{"formula": "gallium(III) nitride", "case": "Ca–In defect pair (Ca_Ga–In_Ga), charge +1, spin 1, about Cs symmetry, nucleus: Ga with 4 N at 1.91 to 1.99 Å, 1.99 Å from the atom with the most spin, mean of 2 alike", "xc": "DD-PBE0 on HSE06 geometries", "quadrupole coupling eQVzz/h of ⁶⁹Ga [MHz]": 24.4, "net spin on the atom (in its Voronoi cell) [electrons]": -0.004}